Crystal	Symmetry	Case	Method	Result
CsKCd2P2(11-20) slab	#164	t_film = 6.6 Å	HSE06 hybrid DFT	EA 2.76 eV
CrTi2ZrN4(11-20) slab	#160	t_film = 6.1 Å	r2SCAN meta-GGA	surface energy per unit area 2.59 J/m²